First-principles data

## AlAuSe₂ in I4̄2d, tetragonal
HSEsol results
calculated band gap: 1.00 eV

## Tl₂BeGeTe₄ in Fmm2, orthorhombic
r²SCAN results
volume: 30.3 Å³/atom